DFT results

* Sc4Te3SeS3 (C2): vdW-DF-cx formation energy per atom -1.6 eV per atom
* CoAsO4 (C2/m): MACE-MPA-0+D3(BJ) (machine-learned potential) bulk modulus B0 76 GPa